Calculated properties

r2SCAN+rVV10 run on Rb2C6O4Br2·2H2O in P21/c finished: nearest-neighbour H–O distance = 0.97 Å, nearest-neighbour C–O distance = 1.25 Å, closest C–C contact distance = 1.40 Å, nearest-neighbour C–Br distance = 1.90 Å, nearest-neighbour Rb–O distance = 2.82 Å
r2SCAN run on rhombohedral BaSr2LaIn4 in R-3m, rhombohedral finished: nearest-neighbour La–In distance = 3.37 Å, nearest-neighbour Sr–In distance = 3.47 Å, nearest-neighbour Ba–In distance = 3.60 Å
r2SCAN run on LaNi3CuAl in P-6m2 finished: nearest-neighbour Ni–Cu distance = 2.43 Å, nearest-neighbour Ni–Al distance = 2.44 Å, nearest-neighbour La–Cu distance = 3.02 Å
r2SCAN+rVV10 run on monoclinic Rb2YInCl6 in P2_1/c, monoclinic finished: nearest-neighbour Y–Cl distance = 2.63 Å, nearest-neighbour In–Cl distance = 3.06 Å, nearest-neighbour Rb–Cl distance = 3.23 Å
r2SCAN+U+rVV10 run on Cu2CrBr6 in C2/c finished: nearest-neighbour Cu–Br distance = 2.35 Å, nearest-neighbour Cr–Br distance = 2.50 Å
r2SCAN run on orthorhombic ScRhGe in Pnma, orthorhombic finished: nearest-neighbour Rh–Ge distance = 2.48 Å, nearest-neighbour Sc–Ge distance = 2.85 Å
r2SCAN+rVV10 run on cubic Cs2AgAmI6 in Fm-3m, cubic finished: nearest-neighbour Ag–I distance = 2.97 Å, nearest-neighbour Am–I distance = 3.06 Å, nearest-neighbour Cs–I distance = 4.26 Å
r2SCAN+U run on triclinic Cu2Co(AsO4)2 in P-1, triclinic finished: nearest-neighbour As–O distance = 1.66 Å, nearest-neighbour Cu–O distance = 1.93 Å, nearest-neighbour Co–O distance = 1.98 Å
r2SCAN run on MgAu7Ga2Bi2 in C2/m finished: nearest-neighbour Au–Ga distance = 2.50 Å, nearest-neighbour Au–Bi distance = 2.89 Å, closest Au–Au contact distance = 2.91 Å, nearest-neighbour Mg–Au distance = 2.91 Å
r2SCAN run on orthorhombic Ba3Ca4Sn4 in Immm, orthorhombic finished: closest Sn–Sn contact distance = 3.04 Å, nearest-neighbour Ca–Sn distance = 3.21 Å, nearest-neighbour Ba–Sn distance = 3.65 Å
r2SCAN run on rhombohedral AgZn7Al12 in R-3, rhombohedral finished: nearest-neighbour Zn–Al distance = 2.64 Å, nearest-neighbour Ag–Zn distance = 2.66 Å
r2SCAN+rVV10 run on cubic Fr2PmAgBr6 in Fm-3m, cubic finished: nearest-neighbour Ag–Br distance = 2.82 Å, nearest-neighbour Pm–Br distance = 2.84 Å, nearest-neighbour Fr–Br distance = 4.00 Å